{"formula": "Pt2Mo-type MoNi2", "xc": "DFT (r2SCAN)", "density [g/cm³]": 9.83, "cohesive energy [eV/atom]": 5.02, "states at Fermi level [per eV per atom]": 0.688}
{"formula": "NaInS2", "sg": "R-3m, rhombohedral", "xc": "hybrid DFT (HSE06)", "net moment [μB/atom]": 0.00}